DFT results

Q: What does PBEsol give for a neutral Fe_Pt center in FeMn2Ni7Pt2 (space group Cmmm) (24-atom cell, from the pure elements)?
A: The defect formation energy is 0.87 eV.

Task: estimate the HSE06 result for Ga2Mg (1 1 0) (space group I4/mmm) (4.3 Å film) (remark: doubtful).
Answer: density of states within about 0.2 eV of the Fermi level 0.430 states/eV per atom

Q: What does r2SCAN give for a (101) film of FePt4Pd (about 11 Å thick, with Au for the outermost Pt)?
A: The work function is 5.11 eV.

Q: What does HSEsol give for a C_N center (site 3 of 6) in N6NbTi2Zr3 (space group P3m1) (16.7% C)?
A: The density of states within about 0.4 eV of the Fermi level is 0.275 states/eV per atom.